Simulation summary

At the sX-LDA level, rock-salt InP (space group Fm-3m) shows a calculated band gap of 0.0 eV. When InP (F-43m) is measured, the band gap is 1.35 eV (300 K).
At the BEEF-vdW level, Y3Pt2Ag3 (space group P-62m) shows an electronic density of states near the Fermi level (within about 0.2 eV) of 0.725 states/eV per atom.
At the r2SCAN+D3(BJ) level, C3H7AsO2 (space group P-1) shows an enthalpy of formation of -0.3 eV/atom.
At the GGA-PBEsol level, Mn3Sb (space group Cmcm) (on the lattice of Mn3As) shows a magnetic moment of 0.8 μB/atom.
At the GGA-PBEsol level, Tl2Ag2SeS (space group Ima2) (remark: doubtful: the gap is so narrow that the bands may be inverted) shows a hole eff. mass (directional harmonic avg.) of 0.604 m_e.
At the HSEsol level, CrMnSb2O8 (space group #65) (+2.25% shear strain between [010] and [100]) shows a magnetic moment of 0.6 μB/atom.
According to PBEsol+D3, C38H22 (space group #14) (at 0.5 GPa) has a hole eff. mass (directional harmonic avg.) of 3.014 m_e.
At the r2SCAN meta-GGA level, HgMoIr2 (space group #123) shows an atomic volume of 16 Å3/atom.
At the HLE16 level, ordered Mg0.5Zn0.5SnO2 (space group #25) shows a hole eff. mass (directional harmonic avg.) of 0.964 m_e.
According to r2SCAN meta-GGA, post-perovskite diiron trioxide (space group #63) (-2.4% biaxial strain in the (001) plane, other dimensions held) has an electronic density of states near the Fermi level (within about 0.2 eV) of 0.310 states/eV per atom, a spin polarisation in the vicinity of the Fermi level of 52.49 %, a maximum site-projected spin moment of 4.085 μB, an E_strained − E_unstrained of 18.36 meV per atom and a half-trace of the in-plane stress tensor (compression negative) of -12.63 GPa. As measured, unstrained Fe2O3 (α, corundum, R-3c) has an ordered moment of 5 μB (for Fe, approximate, neutron diffraction).
According to GGA-PBEsol, Y4Rh2Co2BC (space group #139) (-1.5% uniaxial strain along [001], other dimensions held) has an electronic density of states near the Fermi level (within about 0.2 eV) of 0.806 states/eV per atom, a spin polarisation in the vicinity of the Fermi level of -3.71 %, a maximum site-projected spin moment of 0.108 μB, an E_strained − E_unstrained of 4.107 meV per atom and a uniaxial stress (+ tensile, − compressive) of -4.927 GPa.
At the r2SCAN meta-GGA level, ordered Sc0.375Ga0.25Al0.375N (space group #35) shows an enthalpy of formation of -1.4 eV/atom.
At the PBEsol+DMFT level, CrP2Se6 (space group #146) (+3% biaxial strain in the (0001) plane) shows a largest persistent d-electron local moment in the paramagnet of 2.827 μB and a largest instantaneous d-shell magnetic moment of 3.178 μB.
At the GGA-PBEsol level, Mn6FeCo5 (space group Immm) shows an atomic volume of 11 Å3/atom.
At the MACE-MPA-0 (machine-learned potential) level, GdSc2ZnN (space group P4/mmm) shows an atomic volume of 19 Å3/atom.
At the BEEF-vdW level, MoCo3 (space group R-3m) shows an electronic density of states near the Fermi level (within about 0.4 eV) of 0.936 states/eV per atom, a spin polarisation in the vicinity of the Fermi level of -5.39 % and a maximum site-projected spin moment of 0.481 μB.
According to GGA-PBEsol, Be3ZnS2Te2 (space group #156) has an enthalpy of formation of -0.5 eV/atom.
According to GGA-PBEsol, ordered Hf0.75Zr0.25O2 (space group #115) (-3% biaxial strain in the (110) plane, other dimensions held) has an average distance from each atom to its closest neighbor of 2.059 angstrom, a minimum first-shell distance around Zr of 2.067 angstrom and a distance from Zr to its farthest first-shell neighbor of 2.067 angstrom.
At the HSE06 hybrid DFT level, silver metasilicate (space group #19) (+1.5% biaxial strain in the (001) plane, other dimensions held) shows a calculated band gap of 2.1 eV.
According to HSE06 hybrid DFT, Zn2Hg4SSe5 (space group #156) has a calculated minimum direct band gap of 0.282 eV.
At the MACE-MPA-0 (machine-learned potential) level, Ta4VFe3 (space group #139) shows an atomic volume of 15 Å3/atom.
At the vdW-DF2 level, MnFe2Si3 (space group #65) shows a magnetic moment of 0.7 μB/atom.
According to r2SCAN meta-GGA, Nb7Si (space group #139) has an atomic volume of 17 Å3/atom.
At the r2SCAN meta-GGA level, Lu3Ru2Al (space group #123) (-1.2% biaxial strain in the (001) plane) shows an out-of-plane strain ε⊥ for the (001) orientation of 1.527 %.
At the MACE-MPA-0 (machine-learned potential) level, Ag2HgSiS4 (space group #31) shows a Voigt–Reuss–Hill shear modulus of 14.24 GPa, an E_VRH of 39.01 GPa, a Voigt-Reuss-Hill Poisson ratio ν_VRH of 0.370, a longitudinal wave speed cL in a polycrystal of 3.666 km/s, a transverse elastic wave velocity in the polycrystal of 1.666 km/s and an elastic Debye temperature θD of 196.2 K.
At the r2SCAN meta-GGA level, MgCu4P2 (space group #136) shows an atomic volume of 14 Å3/atom.
At the r2SCAN meta-GGA level, Co2NiIn2 (space group #160) shows an electronic density of states near the Fermi level (within about 0.2 eV) of 0.615 states/eV per atom, a spin polarisation in the vicinity of the Fermi level of -56.64 % and a maximum site-projected spin moment of 1.850 μB.
According to r2SCAN meta-GGA, ordered Al2.5In0.5NAs2 (space group #156) has a R at 589 nm of 24.84 %, a refractive index at a wavelength of 589 nm of 2.974, an extinction coefficient at 589 nm of 0.182, a refractive index at a wavelength of 193 nm of 1.911 and an extinction coefficient at 193 nm of 2.582.
At the GGA-PBEsol level, AuInSn (space group #160) shows an atomic volume of 23 Å3/atom.
According to PET-OMat-S (machine-learned potential), Cs2AuAs (space group Cmcm) has a lowest optical-branch frequency at the BZ center (negative for an imaginary mode) of 18.52 cm^-1.
At the GGA-PBEsol level, WRu3 (space group #44) shows an electronic density of states near the Fermi level (within about 0.2 eV) of 0.802 states/eV per atom and an average band velocity magnitude at EF of 4.884 10⁵ m/s.
According to GGA-PBEsol, B2PAs (space group R3m) (+2.4% biaxial strain in the (10-10) plane, other dimensions held) has an average electron effective mass of 0.30 m_e.